CdF₂ surface with (111) orientation, reaction Cd(CO)2* + 2 F* → Cd vacancy + CdF2(CO)2(g) at a top Cd atom (originally bonded to 7 F), lateral cell area of 1.50 nm² | ωB97M-V//r2SCAN+rVV10 (remark: not checked against measurements; a state may be metastable) | energy required for desorption of the etch product 2.62 eV
3-atom Mn cluster on α-SiO₂(101) (cristobalite) with a surface F density of 4.9 nm⁻², lowest-energy geometry found, no chemical reaction with the support | GGA-PBEsol (remark: the same calculation in r2SCAN+rVV10 missed its lab check) | average adatom–adatom binding energy per atom of the cluster, isolated-adatom reference (positive = attractive) 1.29 eV | binding energy per atom relative to free atoms (positive = bound) 1.35 eV